DFT results

r2SCAN+rVV10 run on bare TiN(100), Xe atom (bonded to Ti of the surface) of reacted XeF2 (split into Xe (on Ti) and 2 × F (on Ti)), coverage 0.86 per nm² (remark: other products may be lower) finished: bond length between adsorbate Xe and surface Ti = 3.26 Å, height h above the top non-H atom of the adsorbate-free slab = 3.1 Å
harmonic transition-state theory on rev-vdW-DF2 run on the reaction Ta(CH3C(CH2)CH3)F4* → TaF4* + CH3C(CH2)CH3* on Al-terminated Al3Ta(110) (remark: this method missed its lab check on barriers; the barrier may be too low, as DFT didn't follow the whole path) finished: 200 °C forward rate constant, log10(k/s⁻¹) = 4.5, 300 °C forward rate constant, log10(k/s⁻¹) = 6.0, 400 °C forward rate constant, log10(k/s⁻¹) = 7.1, log10 of the reverse rate constant in s⁻¹ at 300 °C, per site at unit coverages = 4.4
LDA run on wurtzite GaN with 8.33% B on the cation sublattice, (0001) thin film under 0% biaxial strain, one quasirandom Ga44B4N48 supercell, monodomain state (remark: not checked against measurements) finished: elastic constant C11 = 388 GPa, elastic constant C12 = 142 GPa, elastic constant C13 = 105 GPa, elastic constant C33 = 426 GPa, elastic constant C44 = 104 GPa
CCSD(T)//ωB97X-D3(BJ) run on reaction SbHCl2(g) → SbHCl(g) + Cl(g) (remark: not checked against measurements) finished: bond strength (BDE, 0 K) = 3.27 eV
r2SCAN-D4//ωB97X-D3(BJ) run on gas-phase dissociative electron attachment e⁻ + (SiMeCl2)2 → CH3SiClSiCl2CH3⁻ + Cl, parent molecule: 1,1,2,2-tetrachloro-1,2-dimethyldisilane (remark: not checked against measurements) finished: Eth (thermochemical, 0 K) = 2.49 eV
rev-vdW-DF2 run on O2* → 2 O* on Cp-precovered Rh(111) (1.3 Cp/nm²), slab area 1.57 × 10⁻¹⁴ cm² per cell (remark: this method missed its lab check on clean surfaces' barriers) finished: intrinsic activation energy of the surface step, from the adsorbed reactant = 0.06 eV, reverse reaction barrier with respect to separately adsorbed products = 2.66 eV
LAK on r2SCAN geometries run on amorphous In2O3, O atom (bonded to 3 In at 2.07 to 2.13 Å) (the higher in coupling of 2 such), defect-free, quenched sample 2 (remark: such values missed their lab check; a learned potential made the glass) finished: ¹⁷O quadrupole coupling C_Q (eQV_zz/h) = 5.30 MHz
HISS + transition-state theory with r2SCAN prefactors run on O vacancy binding two H atoms in a-InGaZnO4, averaged over sites (remark: a learned potential made the glass; not checked against measurements) finished: decimal logarithm of the per-second rate of the lowest-barrier step from two metal-bonded H to one metal-bonded H plus a hydroxyl group at 100 °C, charge 0 = -6.6, decimal logarithm of the per-second rate of the lowest-barrier step from two metal-bonded H to one metal-bonded H plus a hydroxyl group at 250 °C, charge 0 = -0.9, decimal logarithm of the per-second rate of the lowest-barrier step from two metal-bonded H to one metal-bonded H plus a hydroxyl group at 400 °C, charge 0 = 2.4